Calculated properties

Q: What does r²SCAN-D4//ωB97X-D3(BJ) give for the H-loss channel forming TiH$_{2}$(SH)⁻ in DEA to gaseous TiH$_{3}$(SH) (remark: not checked against measurements)?
A: The thermodynamic threshold (T = 0 K) is 1.07 eV.

Task: estimate the ωB97M-V//ωB97X-D3(BJ) result for the gas-phase ion-pair formation e⁻ + InCl2(NMe2) → InCl2⁻ + NMe2⁺ + e⁻ (remark: not checked against measurements; a ground state's spin is unsure; the ion is taken intact, though it has a lower isomer).
Answer: thermodynamic threshold (T = 0 K) 7.88 eV

Task: estimate the r²SCAN-D4//ωB97X-D3(BJ) result for the gas-phase dissociative electron attachment e⁻ + HfFCl2 → HfCl2 + F⁻ (remark: not checked against measurements).
Answer: thermodynamic threshold (T = 0 K) 3.73 eV

Q: What does r²SCAN-D4//ωB97X-D3(BJ) give for the gas-phase dissociative ionization e⁻ + WF4Cl → WF4⁺ + Cl + 2 e⁻ (remark: not checked against measurements)?
A: The thermodynamic threshold (T = 0 K) is 12.19 eV.

Task: estimate the PBE0-D3(BJ)//ωB97X-D3(BJ) result for the gas-phase dissociative electron attachment e⁻ + SiMe2(NHSiMe3) → SiMe(NHSiMe3) + CH3⁻ (remark: not checked against measurements).
Answer: thermodynamic threshold (T = 0 K) 2.35 eV

Task: estimate the ωB97M-V//ωB97X-D3(BJ) result for electron-impact ion-pair formation from gas-phase InCl$_{2}$(NC$_{4}$H$_{8}$) yielding InCl$_{2}$⁻ and rearranged NC$_{4}$H$_{8}$⁺ (ligand: pyrrolidino) (remark: not checked against measurements).
Answer: thermodynamic threshold (T = 0 K) 4.20 eV

Task: estimate the PBE0-D3(BJ)//ωB97X-D3(BJ) result for the electron-attachment-induced cleavage of vapor-phase ZrF$_{3}$(OH) into neutral ZrF$_{2}$(OH) and the atomic fluorine anion (remark: not checked against measurements).
Answer: thermodynamic threshold (T = 0 K) 3.35 eV

Q: What does r²SCAN-D4//ωB97X-D3(BJ) give for the gas-phase dissociative ionization e⁻ + PdH(acac) → PdH + acac⁺ (rearranged) + 2 e⁻ (acac: acetylacetonato) (remark: not checked against measurements)?
A: The thermodynamic threshold (T = 0 K) is 11.20 eV.

Q: What does B2GP-PLYP-D3(BJ)//ωB97X-D3(BJ) give for the gas-phase dissociative ionization e⁻ + Y(iPr-fmd) → Y⁺ + iPr-fmd + 2 e⁻ (iPr-fmd: N,N'-diisopropylformamidinato) (remark: not checked against measurements; a ground state's spin is unsure)?
A: The thermodynamic threshold (T = 0 K) is 10.97 eV.

Task: estimate the PBE0-D3(BJ)//ωB97X-D3(BJ) result for the gas-phase dissociative ionization e⁻ + tBu-dad → (CH3)3CNCHCHNC(CH2)(CH3)2⁺ (rearranged) + H + 2 e⁻ (parent molecule: 1,4-di-tert-butyl-1,4-diazabutadiene).
Answer: thermodynamic threshold (T = 0 K) 8.68 eV

Q: What does B2GP-PLYP-D3(BJ)//ωB97X-D3(BJ) give for the gas-phase dissociative electron attachment e⁻ + SnMe2(NH2) → SnMe(NH2) + CH3⁻ (remark: not checked against measurements)?
A: The thermodynamic threshold (T = 0 K) is 1.18 eV.

Task: estimate the r²SCAN-D4//ωB97X-D3(BJ) result for the gas-phase dissociative ionization e⁻ + HfCl2(OiPr) → HfCl(OiPr) + Cl⁺ + 2 e⁻ (remark: not checked against measurements; the spin-orbit correction may lower a closed shell slightly too much).
Answer: thermodynamic threshold (T = 0 K) 18.47 eV